[r2SCAN+rVV10] Y2Rh3B3C2 (P4/nmm): formation energy from the elements = -0.66 eV atom⁻¹
[r2SCAN+rVV10] Y(OH)F2·H2O (P21/c): V/N = 9.0 Å³ per atom
[r2SCAN+rVV10] potassium osmium bromide K2OsBr6 (I4/mmm): net magnetization = 0.00 μ_B/atom
[HSE06 hybrid DFT] cesium bismuth tantalum oxide Cs2BiTaO6 (Fm-3m): net magnetization = 0.00 μ_B/atom
[HSE06 hybrid DFT] NaSnTeI (P4/mmm): calculated VBM–CBM gap = 0.58 eV
[PBEsol+DMFT at 600 K with a fixed double counting] Li2Fe3Ni9SiP6 (P-6), double counting: fixed, kelvin: 600: smaller of the magnetic-ion shares of the valence and conduction band edge states in DMFT, taken as 0 when no gap exists or a wide band sets it = 0.0 %
[r2SCAN meta-GGA] CsBrF2 (P4/mmm): calculated density = 3.91 g cm⁻³, formation energy ΔEcp relative to the most competing phases = 19 meV atom⁻¹, cohesive energy of the solid = 2.81 eV atom⁻¹
[r2SCAN meta-GGA] scandium tungsten boride ScWB4 (Immm): formation energy from the elements = -0.67 eV atom⁻¹
[r2SCAN meta-GGA] molybdenum beryllium boride MoBeB (I41md): net magnetization = 0.00 μ_B/atom
[r2SCAN+U] bismuth nickel cobalt oxide Bi4NiCoO8 (P-1): V/N = 14.6 Å³ per atom
[r2SCAN meta-GGA] zirconium platinum silicide Zr6Pt16Si7 (Fm-3m): V/N = 15.8 Å³ per atom
[r2SCAN+rVV10] rubidium ruthenium chloride RbRuCl6 (C2/c): net magnetization = 0.00 μ_B/atom
[PBEsol+U+V] MgFe(SO4)2 (C2/m), element: Fe: average U value from linear response theory = 7.76 eV, linear-response inter-site V averaged over the ligands = 1.12 eV, fraction of d character at the top of the valence band in PBEsol+U+V = 4 %
[r2SCAN+rVV10] Mg5Se4I2 (P-3m1): formation energy from the elements = -1.39 eV atom⁻¹
[r2SCAN+rVV10] MoOCl2 (C2/m): calculated density = 4.00 g cm⁻³, formation energy ΔEcp relative to the most competing phases = -15 meV atom⁻¹, cohesive energy of the solid = 4.44 eV atom⁻¹, total density of states (TDOS) at EF = 0.41 per eV per atom; vs lab value: density 3.9 g/cm³ (monoclinic)
[r2SCAN+rVV10] KReN2 (R-3m): V/N = 11.9 Å³ per atom
[r2SCAN meta-GGA] cesium rhenium oxide Cs3ReO5 (Cmcm): formation energy from the elements = -1.98 eV atom⁻¹
[r2SCAN+rVV10] SrIBr (Pbcm): calculated density = 4.58 g cm⁻³, formation energy ΔEcp relative to the most competing phases = 26 meV atom⁻¹, cohesive energy of the solid = 3.81 eV atom⁻¹
[r2SCAN meta-GGA] spinel-type Li2MoO4: bulk modulus K = 73 GPa
[HSEsol] antifluorite Mg2Ge (Fm-3m): calculated minimum direct energy gap = 1.76 eV, calculated density = 3.16 g cm⁻³, formation energy ΔEcp relative to the most competing phases = -70 meV atom⁻¹; vs lab value: smallest direct gap 1.64 eV, density 3099 kg/m³, or 3.099 g/cm³ (antifluorite)
[r2SCAN+rVV10] cesium copper titanium selenide Cs2Cu2TiSe4 (P42/mcm): bulk modulus K = 35 GPa
[r2SCAN meta-GGA] RbNa2BN2 (I4/mmm): calculated density = 3.00 g cm⁻³, formation energy ΔEcp relative to the most competing phases = -47 meV atom⁻¹, cohesive energy of the solid = 3.76 eV atom⁻¹
[mBJ] silver aluminum telluride AgAlTe2 (I-42d): calculated TB-mBJ direct–fundamental bandgap difference ΔEg = 0.00 eV
[r2SCAN meta-GGA] sodium gold antimonide Na4AuSb2 (R-3m): calculated density = 4.06 g cm⁻³, formation energy ΔEcp relative to the most competing phases = 75 meV atom⁻¹, cohesive energy of the solid = 2.30 eV atom⁻¹, total density of states (TDOS) at EF = 0.43 per eV per atom
[HSE06 hybrid DFT] radium barium uranium oxide Ra2BaUO6 (P1): calculated VBM–CBM gap = 4.12 eV
[r2SCAN meta-GGA] scandium nickel telluride Sc6NiTe2 (P-62m) (remark: the magnetic order is undecided): net magnetization = 0.08 μ_B/atom
[r2SCAN meta-GGA] CeOF2 (Pna21): calculated density = 6.16 g cm⁻³, formation energy ΔEcp relative to the most competing phases = 51 meV atom⁻¹, cohesive energy of the solid = 5.98 eV atom⁻¹
[DFT (PBE)] terbium nickel platinum germanide TbNiPtGe (P21/c), without spin polarization: modulus of rigidity = 47 GPa, Young's modulus of elasticity = 126 GPa
[r2SCAN meta-GGA] lanthanum iridium lead boride La3Ir9Pb2B4 (C2/m), without spin polarization: bulk modulus K = 170 GPa
[r2SCAN+U] calcium chromium fluoride CaCrF4 (Fddd): calculated density = 3.57 g cm⁻³, formation energy ΔEcp relative to the most competing phases = 35 meV atom⁻¹
[r2SCAN meta-GGA] K2HfO3 (C2/m): clamped-ion permittivity ε∞ computed with the r2SCAN functional = 3.30
[DD-r2SCANH] LiSi2BO6 (I-4): offset of the lowest direct gap above the band gap computed with DD-r²SCANH = 0.01 eV